DFT results

Ag1 Ca4 O5 (space group No. 87) by MACE-MPA-0 (machine-learned potential) (remark: without LO-TO splitting) -> maximum zone-center phonon frequency (no LO-TO splitting) 371 cm-1